Calculated properties

compound; case; method; remark; anisotropic hyperfine constant b of ⁹³Nb (A∥ = a + 2b) [MHz]
monoclinic hafnium dioxide; niobium-nitrogen pair (Nb_{Hf}–N_{O}), charge -1, spin 1/2, on the O site with 4 Hf at a mean 2.20 Å, about C1 symmetry, nucleus: Nb with 6 O at 2.05 to 2.26 Å and 1 N at 2.12 Å, part of the defect and with the most spin; HSE06 hybrid DFT; "transition-metal guests' couplings missed their lab check; the orbital term is left out, and may be large"; -102